{"compound": "LiGaBr4 (lithium tetrabromogallate)", "space_group": "P2_1/c", "method": "r²SCAN+rVV10 shifted to the HSE06 gap", "refractive index at long wavelengths": 1.85, "electronic permittivity": 3.43, "refractive index at 589 nm": 1.89, "birefringence at long wavelengths": 0.043, "birefringence at 589 nm": 0.047, "Abbe number": 31}
{"compound": "Ca2Fe2O5 (dicalcium ferrite)", "space_group": "Fmmm", "method": "r²SCAN+U shifted to the HSE06 gap", "refractive index at long wavelengths": 2.02, "electronic permittivity": 4.09, "refractive index at 589 nm": 2.09, "birefringence at long wavelengths": 0.080, "birefringence at 589 nm": 0.093, "Abbe number": 19}
{"compound": "Cs3BP2", "space_group": "C2/c", "method": "r²SCAN+rVV10 shifted to the HSE06 gap", "refractive index at long wavelengths": 2.19, "electronic permittivity": 4.78, "refractive index at 589 nm": 2.44, "birefringence at long wavelengths": 0.500, "birefringence at 589 nm": 0.836, "onset of direct absorption at 1 per μm [eV]": 2.56}
{"compound": "K2CaV2O7", "space_group": "P-1", "method": "r²SCAN shifted to the HSE06 gap", "refractive index at long wavelengths": 1.82, "electronic permittivity": 3.30, "refractive index at 589 nm": 1.86, "birefringence at long wavelengths": 0.107, "birefringence at 589 nm": 0.114, "Abbe number": 29}
{"compound": "C10H23N2O2PS2", "space_group": "P-1", "method": "r²SCAN+rVV10 shifted to the HSE06 gap", "refractive index at long wavelengths": 1.63, "electronic permittivity": 2.65, "refractive index at 589 nm": 1.65, "birefringence at long wavelengths": 0.111, "birefringence at 589 nm": 0.127, "Abbe number": 36}
{"compound": "LiSr4B3N6", "space_group": "Im-3m", "method": "r²SCAN shifted to the HSE06 gap", "refractive index at long wavelengths": 1.98, "electronic permittivity": 3.91, "refractive index at 589 nm": 2.03, "Abbe number": 26, "onset of direct absorption at 1 per μm [eV]": 4.52, "calculated onset above band gap [eV]": 1.31}
{"compound": "Al2AmCl8", "space_group": "P2/c", "method": "r²SCAN+rVV10 shifted to the HSE06 gap", "refractive index at long wavelengths": 1.72, "electronic permittivity": 2.95, "refractive index at 589 nm": 1.75, "birefringence at long wavelengths": 0.026, "birefringence at 589 nm": 0.029, "Abbe number": 28}
{"compound": "C28H24O4", "space_group": "P-1", "method": "r²SCAN+rVV10 shifted to the HSE06 gap", "refractive index at long wavelengths": 1.83, "electronic permittivity": 3.36, "refractive index at 589 nm": 1.95, "birefringence at long wavelengths": 0.326, "birefringence at 589 nm": 0.514, "Abbe number": 6.7}